Computed values

La4SiO8 (Pnma, No. 62) (for T = 300 K) was studied in r²SCAN, where its lattice thermal conductivity along the a axis within a single 100 nm grain equals 1.3 W/m-K, its single-grain lattice thermal conductivity κl (b axis, 100 nm grain) equals 1.9 W/m-K and its lattice contribution to the thermal conductivity along c within one grain of size 100 nm equals 2.3 W/m-K.

Within r²SCAN, CaCo2Si2 (I4/mmm, No. 139) (remark: without LO-TO splitting) is found to have a maximum zone-center phonon frequency (no LO-TO splitting) of 402 cm⁻¹.

Within r²SCAN, InAl2F9 (P321) (remark: signs depend on the cell's orientation) is found to have a linear electrooptic coefficient r41 (ionic term) of -0.48 pm/V and a linear electrooptic coefficient r11 (ionic term) of 0.01 pm/V.

ordered Rb1.5Na0.5RuO4 (P-3m1, No. 164) was studied in r²SCAN, where its mean atomic volume equals 18 Å^3/atom.

Within r²SCAN+SOC, electron carriers in La3Ta2N5Se2 (I4/mmm, No. 139) (remark: The undoped crystal's own electrons and holes change the coefficient by 10 μV/K or more up to 10¹⁸ per cm³ at 600 K and up to 10¹⁹ at 900 K, and the second set's often at heavier doping and lower temperature too. Those values hang on the gap, and on giving electrons and holes the same relaxation time. r2SCAN usually makes a gap too narrow. HSE06 gives these bands a gap of 0.72 eV) is found to have a maximum power factor divided by relaxation time at 600 K with a Seebeck coefficient magnitude of at least 100 μV/K of 8.0 ×10¹⁰ W/(m K² s) and a maximum power factor divided by relaxation time at 900 K with a Seebeck coefficient magnitude of at least 100 μV/K of 12 ×10¹⁰ W/(m K² s).

Electron carriers in KGaH4 (Pnma, No. 62) was studied in r²SCAN+SOC, where its largest ratio of power factor to scattering time at 300 K equals 22 ×10¹⁰ W/(m K² s), its largest ratio of power factor to scattering time at 600 K equals 42 ×10¹⁰ W/(m K² s) and its largest ratio of power factor to scattering time at 900 K equals 54 ×10¹⁰ W/(m K² s).

Within r²SCAN+rVV10, La3Se4 (I-43d, No. 220) is found to have a mean linear thermal expansivity at 100 K of 12.6 ×10⁻⁶ K⁻¹, a mean linear thermal expansivity at 200 K of 14.7 ×10⁻⁶ K⁻¹, a mean linear thermal expansivity at 300 K of 15.3 ×10⁻⁶ K⁻¹, a mean linear thermal expansivity at 400 K of 15.5 ×10⁻⁶ K⁻¹, a mean linear thermal expansivity at 500 K of 15.6 ×10⁻⁶ K⁻¹ and a mean linear thermal expansivity at 700 K of 15.8 ×10⁻⁶ K⁻¹.

HfO2 (Pbca, No. 61) was studied in r²SCAN, where its 1D u_rms(Hf) at 298 K equals 0.052 Å and its 1D u_rms(O) at 298 K equals 0.070 Å.